| compound | symmetry | theory | theoretical band gap [eV] |
|---|---|---|---|
| rhombohedral Li$_{3}$TiV$_{3}$O$_{8}$ | No. 166 | r2SCAN+U | 0.9 |
| Li6B5 | P-6m2 | PBE | 0.0 |
| orthorhombic NOBr | No. 62 | HSE06+D3 | 2.9 |
| orthorhombic BiIrS | No. 29 | HSE06 | 1.3 |